DFT results

| Crystal | Space group | Case | Functional | Remark | Result |
|---|---|---|---|---|---|
| wurtzite AlN | P63mc | Mo on Al's site, charge +3 | r2SCAN | such values missed their lab check, which had only other elements | mean initial-state Al 2p binding energy shift of 3 atoms at 3.1 Å from the defect centre, relative to the pristine crystal 1.70 eV; average initial-state Al 2p core-level shift (CLS, binding-energy scale) from pristine bulk for 4 atoms in the shell 3.2 Å from the defect center, lower in value of the shell's 2 environments 1.65 eV; initial-state Al 2p core-level binding energy shift relative to the pristine crystal, averaged over 3 atoms at 3.2 Å from the defect center (higher value of 2 inequivalent site types at that distance) 1.70 eV |
| sapphire (Al2O3) | - | Ge-H pair (Ge_{Al}–H_{i}), net charge -2 e | r2SCAN | such values missed their lab check, which had only other elements | Al 2p initial-state CLS (binding-energy scale, perfect-crystal reference) of one atom at a distance of 2.5 Å from the defect centre -0.39 eV; Al 2p initial-state CLS (binding-energy scale, perfect-crystal reference) of one atom at a distance of 2.9 Å from the defect centre -0.71 eV; mean initial-state Al 2p binding energy shift of 3 atoms at 3.0 Å from the defect centre, relative to the pristine crystal -0.74 eV; Al 2p initial-state CLS (binding-energy scale, perfect-crystal reference) of one atom at a distance of 3.7 Å from the defect centre -1.10 eV |